First-principles data

With DFT (PBEsol), we obtain for the (1 1 0) facet of SrCaPBr (P4/mmm, tetragonal) (9.2 Å slab) an EA of 2.80 eV.
With DFT (PBEsol), we obtain for a neutral V_Ga center (next to 4 Sb) in ordered Ga₀.₅Al₀.₅As₀.₂₅Sb₀.₇₅ (R3m, rhombohedral) (32-atom supercell, referenced to the pure elements) a defect formation enthalpy ΔHf of 1.94 eV.
Calculations on the (112̄0) facet of RuPdSi₄ (R3̄m, rhombohedral) (4.0 Å slab) with PET-OMat-S (machine-learned potential) yield a surface formation energy of 1.07 J/m2.
With r²SCAN+rVV10, we obtain for the (111) surface of L12 AlFe3 (Pm-3m) (10.4 Å film) (remark: doubtful: it includes the strain energy of another functional's geometry) a surface formation energy of 2.49 J/m2.